First-principles data

Calculations on a shorted capacitor of wurtzite ZnO (0001) between IrAl(110) electrodes (8 cation planes thick, CsCl-type IrAl strained to fit the film, abrupt single-domain model, planes counted from the interface that the polarization points away from) with r2SCAN+rVV10 (remark: not checked against measurements; the electrode is strained by up to 6.5%; an electrode reconstructed) yield a DOS(EF) of cation plane 7 of 0.0045 per eV per cation and a DOS(EF) of cation plane 8 of 0.069 per eV per cation.

With r2SCAN+rVV10, we obtain for a shorted capacitor of tetragonal (P4mm) KNbO3 (001) between Co-ended CoAl(001) electrodes (16 cation planes thick, ending in NbO2 below and KO above, CsCl-type CoAl strained to fit the film, abrupt single-domain model, polarized toward the top interface, reached by spontaneous reversal from the opposite polarity, planes counted from the interface that the polarization points away from) (remark: not checked against measurements) a DOS(EF) of cation plane 7 of 0.00024 per eV per cation, a DOS(EF) of cation plane 8 of 4.6e-06 per eV per cation, a DOS(EF) of cation plane 9 of 0.00016 per eV per cation, a DOS(EF) of cation plane 10 of 6.6e-06 per eV per cation, a DOS(EF) of cation plane 11 of 0.00072 per eV per cation and a DOS(EF) of cation plane 12 of 4.3e-05 per eV per cation.

Calculations on a short-circuited Pd(001)/wurtzite AlN(0001)/Pd(001) capacitor (8 cation layers thick, fcc Pd strained to match the film, abrupt interfaces, single domain, layers numbered along the polarization direction) with r2SCAN+rVV10 (remark: not checked against measurements) yield a DOS(EF) of cation plane 7 of 0.0065 per eV per cation and a DOS(EF) of cation plane 8 of 0.011 per eV per cation.

Calculations on (0001)-oriented wurtzite Al₀.₆₇Sc₀.₃₃N between short-circuited titanium-terminated TiN(111) electrodes (8 cation planes thick, ordered alloy with zigzag chains of the rarer cation, rock-salt TiN strained to fit the film, abrupt single-domain model, polarized from bottom to top, with one added N atom in the layer of cation plane 5 from the bottom, one per 55 Å², neutral cell, planes counted from the interface that the polarization points away from) with r2SCAN+rVV10 (remark: not checked against measurements; the electrode is strained by up to 5.6%) yield a DOS(EF) of cation plane 7 of 0.0082 per eV per cation and a DOS(EF) of cation plane 8 of 0.035 per eV per cation.